Computed values

Crystal; Space group; Method; Remark; Electron band mass [m_0]
TiSi₃C₄; P3m1; r2SCAN; -; 0.92
K₂YO₆I; Fm3̄m; rVV10; -; 0.57
copper indium aluminum selenide (CuIn₄AlSe₈); P4̄2m; TASK; -; 0.21
Bi₄Se₃STe₂; Pm; LDA; -; 0.13
YLuVAsO₈; I4̄m2; LDA+U; -; 2.11
GaSiIO₆; P312; PBEsol; -; 0.50
BaHfAs₂O₈; C2/m; r2SCAN+D3(BJ)-ATM; doubtful; 0.50
Cs₂SnF₃Br; I4mm; HSE06; -; 0.50
strontium niobium sulfide (Sr₂Nb₂S₇); Cmc2₁; r2SCAN; -; 1.10
rubidium thallium indium oxide (Rb₂TlInO₄); P2/m; TM; -; 0.28
Mo3Te5Se; R3; r2SCAN+rVV10; -; 2.04
barium tin iodide (BaSn₂I₆); R3̄m; rVV10; -; 0.35
barium calcium lanthanum oxide (BaCaLa₂O₅); Immm; PBEsol; -; 0.77
BaGe₂F₆; Immm; r2SCAN; -; 1.35
Ca₄O₄Br₃Cl; Cm; rVV10; doubtful; 1.35
cadmium magnesium oxide (Cd₂Mg₅O₇); R3m; HSE06; -; 0.51
YHBr₂; P6₃/mmc; rVV10; -; 0.95
Bi2As2STe5; R3m; HSE06; -; 0.14
NBrCl; P1̄; MS-PBEl; doubtful; 2.10
barium aluminum tin hydride (BaAlSnH); P3m1; r2SCAN; -; 0.35
Cs-K-Au-Bi compound CsKAuBi; Ama2; r2SCAN+D3(BJ); -; 0.24
Zn₃STe₂; Imm2; r2SCAN; -; 0.14
Cs₂SN₂; R3̄m; MS-PBEl; -; 1.49
Pb2Ag2SeTeF2; P4mm; r2SCAN; -; 0.57
Ga₇P₃As₄; R3m; HSE06; -; 0.18
Rb₂TeCl₄I₂; I4/m; HSE06; -; 0.65
Mg2Ga2S2Se3; P-3m1; r2SCAN+D3(BJ)-ATM; -; 0.17
CuAlGaS₃Br; Cm; PBEsol; -; 0.21
lanthanum hafnium zirconium oxide (La₂HfZrO₇); Cm; r2SCAN; -; 0.54
ordered TlCl₀.₄Br₀.₆; C2/m; r2SCAN+rVV10; doubtful; 0.32
K2CdThTe3S; Pm; PBEsol; -; 0.56
MgCdZnTe₂Se; C2; AM05; -; 0.11